Computed values

interstitial H near the interface of SiO2 on Si0.5Ge0.5(001) strained to Si, 1.1 Å into the amorphous SiO2 from interface 2, bonded to 1 O at charge +1, bonded to 1 Si at charge -1, Fermi level at the VBM of Si0.5Ge0.5, against H2 molecules by hybrid DFT (HSE06) (remark: one site in one model; not checked against measurements) => E^f (q = +1) 0.96 eV, E^f (q = -1) 1.47 eV